Formula; Case; Theory; Remark; Reaction energy without zero-point or thermal corrections [eV]; ΔG at 200 °C with each gas at 1 bar [eV]; ΔG at 300 °C with each gas at 1 bar [eV]; ΔG at 400 °C with each gas at 1 bar [eV]
reaction MoHCp(CO)3(g) + 1/2 (CH3)2NNH2(g) → Mo(s) + CpH(g) + 1/4 CH2CHCCH(g) + 1/2 CH3NCH2(g) + 3/2 CO2(g) + 1/2 HCN(g); -; r2SCAN+rVV10//rev-vdW-DF2; this method missed its lab check, putting depositions too far uphill; 0.91; -0.65; -0.96; -1.27
the reaction 1/2 [RhCl(CO)2]2(g) + 3/2 H2O2(g) → Rh(s) + 2 CO2(g) + HCl(g) + H2O(g); -; RPBE//rev-vdW-DF2; this method missed its lab check, putting depositions too far uphill; -4.97; -6.17; -6.40; -6.62
reaction Ru(cod)(CO)3(g) + 2 HCHO(g) → Ru(s) + 4 C2H2(g) + 5 CO(g) + 4 H2(g); cod: 1,5-cyclooctadiene; RPBE//rev-vdW-DF2; this method missed its lab check, putting depositions too far uphill; 11.55; 3.09; 1.60; 0.11
reaction Ir(EtCp)(CO)2(g) + 1/4 O2(g) → Ir(s) + cyclo[C(CHCH3)CHCHCHCH](g) + 2 CO(g) + 1/2 H2O(g); -; RPBE//rev-vdW-DF2; this method missed its lab check, putting depositions too far uphill; 1.11; -0.70; -1.04; -1.38